Calculated properties

tetragonal Au₃Ba₂GeZn₄ (space group P4̄m2) by r2SCAN+SOC => D(E) averaged from about 0.4 eV below to about 0.4 eV above E_F 0.429 states/eV per atom
CaRhGa3 (space group I4mm), (100) surface, 6.3 Å film by r2SCAN => specific surface energy 1.0 J m-2
orthorhombic MoV₅ (space group Cmmm), (100) surface plane, film 4.2 angstroms in thickness by PBEsol => specific surface energy 2.8 J m-2
orthorhombic Co₂Ga₅Sr (space group Immm), (100) surface plane, film 5.9 angstroms in thickness by r2SCAN => E_vac − E_F 3.9 eV
rhombohedral Al₃PdZr₂ (space group R3̄m), substitutional Y impurity at the Zr site (YZr), sublattice concentration 1/8 by optB88-vdW => D(E) averaged from about 0.4 eV below to about 0.4 eV above E_F 0.854 states/eV per atom
monoclinic GaInPSb (space group Cm), neutral In monovacancy (VIn) (next to 1 P and 3 Sb), calculated in a cell of 36 atoms by r2SCAN => average outward displacement of the defect's nearest neighbors -0.402 angstrom, maximum atomic displacement in the host lattice 0.583 angstrom
tetragonal GaIrZr₄ (space group I422), (100) surface plane, film 6.6 angstroms in thickness by PET-OMAD-S (machine-learned potential) => specific surface energy 1.9 J m-2
rhombohedral AuBaPd₂Sr₃ (space group R3m) by PET-OMAD-S (machine-learned potential) => compression modulus 31 GPa